(100) La$_2$Pd$_2$Sn surface [P4/mbm], 15.6 Å slab by r2SCAN → vacuum work function 2.6 eV
Ir2RhAl8, (001) film, about 11 Å thick (on the ordered crystal's own axes), with Pt for the outermost Al by HSEsol → vacuum work function 5.2 eV